Calculated properties

Q: What does r²SCAN give for tetragonal LiPb2 [I41/amd]?
A: The magnetic moment per atom is 0.00 μ_B/atom.

Task: estimate the DFT-LDA result for Ba3Al4Si [P63mc].
Answer: reflectance at a wavelength of 58.4 nm from time-dependent density functional theory 2.8 %, reflectance at a wavelength of 30.4 nm from time-dependent density functional theory 0.32 %, absorption length at 58.4 nm (TDDFT) 15.8 nm and absorption length at 30.4 nm (TDDFT) 84.6 nm

Q: What does r²SCAN give for cubic lithium gallate (LiGaO2) [Fd-3m]?
A: The heat of formation is -2.18 eV atom⁻¹.

Task: estimate the HSE result for orthorhombic Na2Ca3AuSb3 [Amm2].
Answer: computed E_gap 0.69 eV